Calculated properties

## HfZrO4 in Pc, Ta on Hf's site next to Y on Zr's site, polar orthorhombic phase, Hf and Zr in alternate (001) planes, charge -1, spin 1/2, about C1 symmetry, nucleus: Zr with 7 O at 2.05 to 2.25 Å, 3.46 Å from the atom with the most spin
r2SCAN on HSE06 geometries results
remark: hardly checked against measurements for such a metal; the isotropic part is numerically unsure by about 3 MHz; the isotropic part lacks core polarization; in a test radical the isotropic part was over 25% off the all-electron value
⁹¹Zr Fermi contact term A_iso: -8.04 MHz

## monoclinic ZrO₂, Pb substituting for Zr, charge +1, spin 1/2, about C1 symmetry, nucleus: Zr with 7 O at 2.08 to 2.23 Å, 2.08 Å from the atom with the most spin
PBEsol on HSE06 geometries results
remark: the isotropic part is numerically unsure by about 3 MHz; the isotropic part lacks core polarization
⁹¹Zr Fermi contact term A_iso: 10.7 MHz